Formula  Space group  Case  Theory  Remark  Surface energy per unit area [J/m^2]
(100) ordered Rb0.5Li0.5Br surface  Immm, #71  t_film = 4.3 Å  PET-OMAD-S (machine-learned potential)  -  0.2
(11-20) In2AlN3 surface  P-3m1, #164  t_film = 4.7 Å  PET-OMat-S (machine-learned potential)  -  1.6
(001) MgNi4As2 surface  P42/mnm, #136  t_film = 3.7 Å  DFT (PBEsol)  -  1.5
AgIn12Bi6  R-3  (10-11) surface, 16.2 Å film  HSE06 hybrid DFT  doubtful: it includes the strain energy of another functional's geometry  0.3
(110) NiSbTe surface  P213, #198  t_film = 8.9 Å  r2SCAN+rVV10  -  0.9
(10-11) Y2Se3 surface  R-3c, #167  t_film = 5.9 Å  MS0  doubtful: it includes the strain energy of another functional's geometry  0.6
(001) TiV3 surface  Cmcm, #63  t_film = 8.4 Å  r2SCAN meta-GGA  -  2.3
(11-20) ordered Mg0.5Cd0.5S0.5Te0.5 surface  R3m, #160  t_film = 8.6 Å  PET-MAD-S 1.6+D3(BJ) (machine-learned potential)  -  0.4
(110) EuIn4 surface  C2/m, #12  t_film = 8.8 Å  r2SCAN meta-GGA  -  0.6
(11-20) BaMnWO6 surface  P312, #149  t_film = 7.6 Å  SevenNet-l3i5 (machine-learned potential)  -  0.8
(110) Pt5Cu surface  C2/m, #12  t_film = 10.7 Å  r2SCAN meta-GGA  -  1.9
(110) Nb2MoZn surface  P4/mmm, #123  t_film = 6.9 Å  optB86b-vdW  doubtful: it includes the strain energy of another functional's geometry  2.5
(10-10) PtPd2Au surface  R-3m, #166  t_film = 8.0 Å  r2SCAN meta-GGA  -  1.6
(001) Ta2Al surface  I41/amd, #141  t_film = 12.9 Å  r2SCAN+SOC  -  2.2
Pd6CuAs  I4/mmm  (100) surface, 10.1 Å film  optPBE-vdW  doubtful: it includes the strain energy of another functional's geometry  1.3
bowieite (Rh2S3)  -  (010)-oriented surface, t_film = 11.9 Å  HSE06 hybrid DFT  doubtful: it includes the strain energy of another functional's geometry  1.3
(100) IrCuZnGa surface  I-4m2, #119  t_film = 3.8 Å  r2SCAN+SOC  -  1.4
(100) Zn2NBr surface  Pna21, #33  t_film = 15.5 Å  DFT-LDA  doubtful: it includes the strain energy of another functional's geometry  0.8
(010) LaNbO4 surface  P2/c, #13  t_film = 17.0 Å  HSEsol+SOC  doubtful: it includes the strain energy of another functional's geometry  1.2
(111) Ca6Sn2O surface  Fm-3m, #225  t_film = 16.9 Å  r2SCAN meta-GGA  -  0.9
(10-10) CmCl3 surface  P63/m, #176  t_film = 12.7 Å  DFT (PBEsol)  -  0.1
(010) NiSbAs surface  Pmn21, #31  t_film = 9.8 Å  HSE03+SOC  doubtful: it includes the strain energy of another functional's geometry  1.0
(100) WAlO4 surface  Cmmm, #65  t_film = 9.5 Å  PET-OMat-S (machine-learned potential)  -  2.7
(010) ScMo5 surface  Cmmm, #65  t_film = 9.6 Å  MACE-MPA-0 (machine-learned potential)  -  3.7